Computed values

Calculations on a neutral vacant tantalum site (Va_Ta) (next to 8 W) in intermetallic Ta₄NbW₁₁ (P4̄m2, no. 115) (supercell of 32 atoms) with SG4 yield a N(E) within ~0.4 eV of E_F of 0.590 states/eV per atom. Calculations on hafnium at the scandium position (Hf_Sc) in intermetallic ScNi₂Ag (P4/mmm, no. 123) (site fraction 1/8) with PBEsol yield a N(E) within ~0.4 eV of E_F of 0.495 states/eV per atom. With r²SCAN, we obtain for tellurium at the phosphorus position (Te_P) in W₃P (tungsten phosphide) (C2, no. 5) (site fraction 1/8) a N(E) within ~0.4 eV of E_F of 0.591 states/eV per atom. With HISS, we obtain for Cd substituting for Sn in Pd5SnGe (P4/mmm) (1 in 4) a N(E) within ~0.4 eV of E_F of 0.165 states/eV per atom. Calculations on germanium at the arsenic position (Ge_As) in AuTi₄AsN₂ (P6̄m2, no. 187) (site fraction 1/4) with optB86b-vdW yield a N(E) within ~0.4 eV of E_F of 0.584 states/eV per atom. Calculations on cadmium at the silver position (Cd_Ag) (14-fold site) in intermetallic Mg₄Au₂Ag₃ (P3̄m1, no. 164) (site fraction 1/12) with r²SCAN (remark: doubtful) yield a N(E) within ~0.4 eV of E_F of 0.250 states/eV per atom. With HSE12s+SOC, we obtain for hafnium at the tantalum position (Hf_Ta) (site 5 of 5) in ordered Ta₀.₆₂₅Nb₀.₃₇₅W (Cmm2, no. 35) (with 20% hafnium) a N(E) within ~0.4 eV of E_F of 0.738 states/eV per atom. With r²SCAN, we obtain for titanium at the molybdenum position (Ti_Mo) (next to 12 Fe and 4 Mo) in intermetallic ScMo₃Fe₈ (P3m1, no. 156) (site fraction 1/9) (remark: doubtful) a N(E) within ~0.4 eV of E_F of 0.828 states/eV per atom, a spin polarisation in the vicinity of the Fermi level of 19.41 %, a cell spin magnetic moment of 55.44 μB and a maximum atom-resolved spin moment of 2.727 μB. With rev-vdW-DF2, we obtain for a neutral Ag-on-Si antisite in SrAgSi (P63/mmc) (24-atom cell) a N(E) within ~0.4 eV of E_F of 0.543 states/eV per atom. With HSE06, we obtain for intermetallic Mn₂Co₃Ga (P3̄m1, no. 164) a N(E) within ~0.4 eV of E_F of 0.351 states/eV per atom, a spin polarisation in the vicinity of the Fermi level of -21.12 % and a maximum atom-resolved spin moment of 3.580 μB. With r²SCAN, we obtain for bismuth at the titanium position (Bi_Ti) in K₂TiNbO₆ (potassium titanium niobium oxide) (P4mm, no. 99) (site fraction 1/4) (remark: doubtful) a N(E) within ~0.4 eV of E_F of 0.336 states/eV per atom and a cell spin magnetic moment of 2.965 μB. With HSE12s, we obtain for phosphorus at the oxygen position (P_O) (site 2 of 4) in CaYO₄ (calcium yttrium oxide) (Cm, no. 8) (with 25% phosphorus) a N(E) within ~0.4 eV of E_F of 0.115 states/eV per atom. Calculations on manganese at the aluminum position (Mn_Al) (site 1 of 3) in intermetallic TiAl₂ (Cmmm, no. 65) (site fraction 1/24) with r2SCAN+rVV10 yield a N(E) within ~0.4 eV of E_F of 0.485 states/eV per atom, a spin polarisation in the vicinity of the Fermi level of -4.55 % and a maximum atom-resolved spin moment of 3.436 μB. Calculations on neutral platinum on the niobium site (Pt_Nb) (site 2 of 6) in intermetallic Nb₁₄RuPt (Cmmm, no. 65) (supercell of 32 atoms) with r²SCAN yield a N(E) within ~0.4 eV of E_F of 0.795 states/eV per atom. Calculations on a neutral P-on-Pd antisite (10-fold site) in Y2Pd6P3 (P31m) (33-atom cell) with r2SCAN-L yield a N(E) within ~0.4 eV of E_F of 0.421 states/eV per atom. Calculations on ThIrSi₃ (thorium iridium silicide) (I4mm, no. 107) with HSE06 yield a N(E) within ~0.4 eV of E_F of 0.300 states/eV per atom.